LaRh3BAs in Cmcm | DFT-r2SCAN | ⟨q_Bader⟩(La): 1.61 e | ⟨q_Bader⟩(Rh): -0.49 e | ⟨q_Bader⟩(B): 0.13 e | ⟨q_Bader⟩(As): -0.28 e
CaZr5N6 in C2/m | DFT-r2SCAN | ⟨q_Bader⟩(Ca): 1.35 e | ⟨q_Bader⟩(Zr): 2.06 e | ⟨q_Bader⟩(N): -1.94 e